Task: estimate the r2SCAN meta-GGA result for orthorhombic Ni5Ge(021) surface (space group Cmme).
Answer: surface energy γ 2.19 J/m²

Task: estimate the r2SCAN+rVV10 result for monoclinic Cu2SiSe3(101) surface (space group Cc) (remark: may be polar).
Answer: surface energy γ 0.57 J/m²